A 2D sheet of HfS₂ was studied in DFT (LDA), where its hole eff. mass (directional harmonic avg.) equals 0.227 mₑ.
Within rev-vdW-DF2, zinc blende ZnSe (+2.4% (001) biaxial strain) is found to have a hole eff. mass (directional harmonic avg.) of 0.200 mₑ. Experimentally, unstrained ZnSe (F-43m) has a hole mass of 0.6 m_e (density-of-states).
Within LAK, SnSi₅Ge₆ in Cm is found to have a hole eff. mass (directional harmonic avg.) of 0.171 mₑ.
Ag₂ZnC₄N₄S₄ in C2/c (uniaxial strain ε = -0.75% along [100]) was studied in DFT-PBEsol (remark: doubtful), where its hole eff. mass (directional harmonic avg.) equals 2.977 mₑ.